Within ωB97M-V//ωB97X-D3(BJ), the gas-phase dissociative electron attachment e⁻ + B(SiCl3)Cl2 → B(SiCl3)Cl⁻ + Cl (remark: not checked against measurements; a ground state's spin is unsure) is found to have a thermochemical threshold E_th(0 K) of 3.37 eV.

the formation of the CO⁺/RhH⁻ ion pair in electron collisions with free RhH(CO) molecules was studied in r²SCAN-D4//ωB97X-D3(BJ) (remark: not checked against measurements), where its thermochemical threshold E_th(0 K) equals 15.31 eV.

the gas-phase dissociative electron attachment e⁻ + TaF5(PMe3) → TaF5⁻ + PMe3 was studied in ωB97M-V//ωB97X-D3(BJ) (remark: not checked against measurements), where its thermochemical threshold E_th(0 K) equals 0.06 eV.

Within PBE0-D3(BJ)//ωB97X-D3(BJ), the gas-phase electron-impact dissociative ionization ZrF2Cl + e⁻ → F⁺ + ZrFCl + 2e⁻ (remark: not checked against measurements) is found to have a thermochemical threshold E_th(0 K) of 24.17 eV.

Within B2GP-PLYP-D3(BJ)//ωB97X-D3(BJ), the gas-phase dissociative electron attachment e⁻ + Fe(CO)4(NH3) → Fe(CO)4⁻ + NH3 (remark: not checked against measurements; the double hybrid and the other functionals disagree; spin-contaminated) is found to have a thermochemical threshold E_th(0 K) of 0.20 eV.

the gas-phase dissociative ionization e⁻ + MoOCl(OMe) → MoOCl⁺ + OCH3 + 2 e⁻ was studied in CCSD(T)//ωB97X-D3(BJ) (remark: not checked against measurements; some of this molecule's thresholds have a large triples correction), where its thermochemical threshold E_th(0 K) equals 12.48 eV.

Within r²SCAN-D4//ωB97X-D3(BJ), electron-impact ion-pair formation from gas-phase Si(O)H(OH) yielding rearranged Si(O)H⁺ and the OH⁻ anion (remark: not checked against measurements) is found to have a thermochemical threshold E_th(0 K) of 10.23 eV.

the gas-phase dissociative ionization e⁻ + Hf(OtBu)4 → Hf(OtBu)3 + OtBu⁺ (rearranged) + 2 e⁻ was studied in ωB97M-V//ωB97X-D3(BJ) (remark: not checked against measurements), where its thermochemical threshold E_th(0 K) equals 11.12 eV.

Within r²SCAN-D4//ωB97X-D3(BJ), the gas-phase ion-pair formation e⁻ + PtBr4 → PtBr3⁺ + Br⁻ + e⁻ (remark: not checked against measurements; a ground state's spin is unsure) is found to have a thermochemical threshold E_th(0 K) of 8.11 eV.

Within ωB97M-V//ωB97X-D3(BJ), the gas-phase dissociative electron attachment e⁻ + GaH2(SiMe3) → GaH(SiMe3)⁻ + H (remark: not checked against measurements) is found to have a thermochemical threshold E_th(0 K) of 2.04 eV.

Within ωB97M-V//ωB97X-D3(BJ), the gas-phase dissociative ionization e⁻ + GeF4(PH3) → GeF3(PH3)⁺ + F + 2 e⁻ (remark: not checked against measurements) is found to have a thermochemical threshold E_th(0 K) of 12.21 eV.

the gas-phase dissociative ionization e⁻ + GeMe2Br → GeMe2⁺ + Br + 2 e⁻ was studied in ωB97M-V//ωB97X-D3(BJ) (remark: not checked against measurements), where its thermochemical threshold E_th(0 K) equals 10.29 eV.

the gas-phase dissociative electron attachment e⁻ + MgCl(OH) → Mg(OH)⁻ + Cl was studied in PBE0-D3(BJ)//ωB97X-D3(BJ) (remark: not checked against measurements), where its thermochemical threshold E_th(0 K) equals 3.56 eV.

the gas-phase dissociative ionization e⁻ + HfMeF2 → HfF2 + CH3⁺ + 2 e⁻ was studied in CCSD(T)//ωB97X-D3(BJ) (remark: not checked against measurements; the spin-orbit correction may lower a closed shell slightly too much), where its thermochemical threshold E_th(0 K) equals 12.62 eV.

the gas-phase electron-impact dissociative ionization NBr2 + e⁻ → Br⁺ + NBr + 2e⁻ was studied in r²SCAN-D4//ωB97X-D3(BJ) (remark: not checked against measurements), where its thermochemical threshold E_th(0 K) equals 13.45 eV.

Within PBE0-D3(BJ)//ωB97X-D3(BJ), the gas-phase ion-pair formation e⁻ + Rh(EtCp)(CO)2 → Rh(CO)2⁺ + EtCp⁻ + e⁻ (remark: not checked against measurements; a ground state's spin is unsure) is found to have a thermochemical threshold E_th(0 K) of 9.92 eV.

the gas-phase dissociative electron attachment e⁻ + SnCl3(NHMe) → SnCl2(NHMe) + Cl⁻ was studied in ωB97M-V//ωB97X-D3(BJ) (remark: not checked against measurements), where its thermochemical threshold E_th(0 K) equals -0.03 eV.

the gas-phase electron-impact dissociative ionization SnOI2 + e⁻ → I⁺ + SnOI + 2e⁻ was studied in r²SCAN-D4//ωB97X-D3(BJ) (remark: not checked against measurements), where its thermochemical threshold E_th(0 K) equals 12.21 eV.

Within CCSD(T)//ωB97X-D3(BJ), the CoO(OH)⁻ + OH channel of dissociative attachment to CoO(OH)2 in the gas phase (remark: not checked against measurements; some of this molecule's thresholds have a large triples correction) is found to have a thermochemical threshold E_th(0 K) of 0.06 eV.

Within PBE0-D3(BJ)//ωB97X-D3(BJ), the gas-phase dissociative electron attachment e⁻ + HfCl3(NEt2) → HfCl2(NEt2)⁻ + Cl (remark: not checked against measurements) is found to have a thermochemical threshold E_th(0 K) of 4.57 eV.

Within PBE0-D3(BJ)//ωB97X-D3(BJ), the gas-phase dissociative electron attachment e⁻ + Ta(NtBu)Br → Ta(NtBu)⁻ + Br (remark: not checked against measurements; a ground state's spin is unsure) is found to have a thermochemical threshold E_th(0 K) of 3.44 eV.

Within PBE0-D3(BJ)//ωB97X-D3(BJ), the gas-phase dissociative electron attachment e⁻ + GeMe3(OSiH3) → GeMe2(OSiH3)⁻ + CH3 (remark: not checked against measurements) is found to have a thermochemical threshold E_th(0 K) of 1.62 eV.

Within r²SCAN-D4//ωB97X-D3(BJ), the gas-phase dissociative electron attachment e⁻ + Ti(NHMe)4 → Ti(NHMe)3⁻ + NHMe (remark: not checked against measurements; a ground state's spin is unsure) is found to have a thermochemical threshold E_th(0 K) of 3.60 eV.

the gas-phase dissociative electron attachment e⁻ + InMe3(PMe3) → InMe2(PMe3)⁻ + CH3 was studied in PBE0-D3(BJ)//ωB97X-D3(BJ) (remark: not checked against measurements), where its thermochemical threshold E_th(0 K) equals 1.99 eV.